First-principles data

Q: What does r2SCAN give for Ge₃SnSi₂N₈ (Pm, monoclinic)?
A: The E_f is -0.39 eV/atom.

Task: estimate the r2SCAN result for CrMoCN (P3m1, trigonal) (remark: doubtful: it includes the strain energy of another functional's geometry).
Answer: E_f -0.22 eV/atom

Q: What does LDA give for AuHg3SO (Pmm2) (remark: doubtful: it includes the strain energy of another functional's geometry)?
A: The E_f is -0.09 eV/atom.

Task: estimate the PBE+D3(BJ) result for a sheet of WVS4 (C2/m) (1 layer).
Answer: E_f -0.86 eV/atom

Q: What does r2SCAN give for ScAlIn₂O₆ (Cm, monoclinic)?
A: The E_f is -2.59 eV/atom.

Task: estimate the PBE result for ScZr₂TaO₈ (I-4, tetragonal).
Answer: E_f -3.27 eV/atom

Q: What does PBE give for InGaP₂ (Pmn2₁, orthorhombic)?
A: The E_f is -0.30 eV/atom.

Task: estimate the PET-MAD-S 1.6+D3(BJ) (machine-learned potential) result for a sheet of SnPtS2Se2 (Pm) (1 layer).
Answer: E_f -0.40 eV/atom

Task: estimate the PW91 result for LiFe₆Si₃Ge (R3m, rhombohedral) (remark: doubtful: it includes the strain energy of another functional's geometry).
Answer: E_f -0.30 eV/atom

Q: What does PET-OMAD-S (machine-learned potential) give for zinc-blende AlP (F-43m)?
A: The E_f is -0.57 eV/atom.
In experiments on it, the formation enthalpy is -166.5 kJ/mol (single crystal, 298 K).

Task: estimate the PBEsol result for WSiC₂ (P6₃mc, hexagonal).
Answer: E_f 0.33 eV/atom

Q: What does LAK give for GaAlO₃ (R32, rhombohedral) (remark: doubtful: it includes the strain energy of another functional's geometry)?
A: The E_f is -2.74 eV/atom.